{"compound": "B7PTa4", "space_group": "Pmm2", "system": "middle dopant pair", "method": "DFT-r2SCAN", "shortest P···P pair distance d_min [Å]": 3.129}
{"compound": "IrTa3Zr2", "space_group": "P6_3/mmc", "system": "(10-10)-oriented surface, 14.3 Å thin film", "method": "DFT-r2SCAN", "WF [eV]": 3.88}
{"compound": "PtPd14Bi", "space_group": "Amm2", "system": "neutral Pd vacancy (site 2 of 7), 32-atom cell", "method": "DFT-r2SCAN", "near-Fermi-level density of states (DOS, window half-width ≈ 0.4 eV) [states/eV per atom]": 1.393}
{"compound": "barium molybdate", "space_group": "I4_1/amd", "method": "DFT-HSE06", "lattice constant a [Å]": 8.030, "lattice constant c [Å]": 7.132}
{"compound": "Pd4Ni2Ge2Si", "space_group": "Amm2", "system": "(010) surface, 10.9 Å film", "method": "HISS", "near-Fermi-level density of states (DOS, window half-width ≈ 0.2 eV) [states/eV per atom]": 0.242}
{"compound": "GaGe2Ni8SiSr4", "space_group": "Pm", "method": "DFT-PBEsol", "near-Fermi-level density of states (DOS, window half-width ≈ 0.4 eV) [states/eV per atom]": 0.473, "ΔE_mix vs. P21/m Sr2Ni4GaGe and P21/m Sr2Ni4SiGe [meV/atom]": -0.539}
{"compound": "Hf2S4Se2Zr", "space_group": "P3m1", "method": "DFT-r2SCAN", "calculated maximum gap around the Fermi energy [eV]": 0.875, "calculated energy gap between occupied and unoccupied states [eV]": 0.875}
{"compound": "Mg5Ga4Al4", "space_group": "P-1", "method": "DFT-r2SCAN", "lattice constant a [Å]": 4.113, "b [Å]": 7.958, "lattice constant c [Å]": 7.958}
{"compound": "In6BiSb2Se3", "space_group": "C2/m", "method": "DFT-HSE06", "remark": "doubtful: the cell and its end members may not have kept one structure", "ΔE_mix vs. P4/mmm In2SbSe and P4/mmm In2BiSe [meV/atom]": 0.268}
{"compound": "ordered Hg0.2Zn0.8S0.6Se0.4", "space_group": "Imm2", "system": "(100)-oriented surface, 3.9 Å thin film", "method": "DFT-r2SCAN", "calculated band gap [eV]": 2.28}
{"compound": "N3TaZr", "space_group": "Pnma", "system": "(001)-oriented surface, 12.0 Å thin film", "method": "DFT-PBEsol", "valence band maximum below the vacuum level [eV]": 5.05}
{"compound": "A15 AuTa3", "system": "Zn at the Au position, 1 in every 8 substituted", "method": "DFT-r2SCAN", "lattice constant a [Å]": 5.202, "avg. dopant–NN distance (12 neighbors) [Å]": 2.837, "change in average atomic volume [%]": -0.432}
{"compound": "OSSe6Si4", "space_group": "Cm", "method": "BEEF-vdW", "remark": "doubtful: it includes the strain energy of another functional's geometry", "ΔE_mix vs. C2/m Si2SSe3 and C2/m Si2OSe3 [meV/atom]": -3.130}
{"compound": "YTaO4", "space_group": "I41md", "method": "DFT-r2SCAN", "calculated band gap [eV]": 3.83, "measured": "YTaO4 (phase not stated): optical gap = 5.0 eV (luminescence excitation spectrum)"}
{"compound": "ordered GeSe0.5Te0.5", "space_group": "Pmc2_1", "system": "2D sheet, 1-layer", "method": "HSE12", "calculated band gap [eV]": 1.43}
{"compound": "Au7LaZn5", "space_group": "C2", "system": "In at the Au position (next to 9 Au, 1 La and 4 Zn), 1 in every 14 substituted", "method": "DFT-r2SCAN", "substitution energy E_sub [eV]": 0.03}